crystal & system & theory & remark & total integrated IR intensity of their stretching bands before the step (out-of-plane polarization) [km/mol] \\
\hline
H/Si(100)-(2×1) at 1 ML coverage (one H on each dimerized Si) & those unreacted Si-H bonds that were held in place (4 per cell) around the step Si-H* + RuCp2 → Si-Ru(C5H5)* + CpH, 1.2 nm² cell & finite-field PBEsol & not checked against measurements; each bond is taken as a local mode & 55 \\